* CdBa3O4 in Amm2, on the lattice of Ba3PbO4: HSE06 hybrid DFT calculated smallest direct gap 1.682 eV, median of the energy distribution of optical transitions 8.936 eV
* Al2Ir2FeMnNb2 in P-4m2, +1.5% biaxial strain in the (001) plane, other dimensions held: r2SCAN meta-GGA net magnetization 0.62 μB/atom
* LiNi5P in P4/mmm, +3% uniaxial strain along [110]: r2SCAN meta-GGA net magnetization 0.17 μB/atom
* Li4OBr2 in I4/mmm, +1% biaxial strain in the (110) plane: DFT-LDA calculated bandgap energy 4.35 eV